DFT results

Q: What does RPBE at r²SCAN's lattice give for a pair made of an oxygen vacancy and a hydrogen interstitial defect in rutile titanium dioxide (space group P42/mnm) (charge state +1, C_2v symmetry) (remark: the perfect host has unstable modes in r2SCAN; the H fills the vacancy)?
A: The mean bond length d_H–Ti from the defect H to its 3 nearest Ti atoms (78-atom host supercell, 1×1×1 k-mesh) is 2.085 Å.